We ran r²SCAN on r²SCAN+rVV10 geometries on an unsupported (001) nanosheet comprising 6 cationic layers of orthorhombic Pca21-ZrO2 (polar axis along c, 1×2 supercell (53 Å²) with 2 OH⁻ adsorbed on the positive surface and 2 H⁺ on the negative surface, 2 Sm substituting for Zr and 1 oxygen vacancy, dopants in the outermost cation layer of the negative polar surface) (remark: not checked against measurements) and found that its Sm substitution energy, bixbyite-structure Sm2O3 consumed and monoclinic ZrO2 produced is -0.434 eV per Sm.